Calculated properties

H$_{2}$S adsorbed on the clean Nb(110) surface, adsorbed without dissociation, 0.81/nm² by rev-vdW-DF2 (remark: at best metastable, as a reacted form is lower in r2SCAN+rVV10) -> shortest bond length between an S atom of the adsorbate and an Nb atom of the surface 2.54 angstrom